First-principles data

Crystal & System & Functional & Remark & E$_{act}$ (from an intermediate) [eV] & TS energy relative to isolated reactants [eV] & Energy barrier for the back reaction from the adsorbed product complex [eV] & Overall reaction barrier, taken as the greatest climb from any state to a later one on the energy profile including desorption [eV] \\
\hline
α-quartz SiO2(0001) with 9.7 F per nm² & etch step (*O)SiF3 + HF(g) + NH3(g) → *OH + NH3(g) + SiF4(g) (HF breaking the last Si-O back bond, with NH3 as the proton's relay; once the site has reacted with 1 HF), 1.44 nm² cell & HSE06-D3(BJ)//r2SCAN+rVV10 with a CCSD(T) cluster correction & r2SCAN+rVV10 missed its lab check on barriers; a barrierless path may exist & 0.81 & -0.04 & 1.06 & 1.01 \\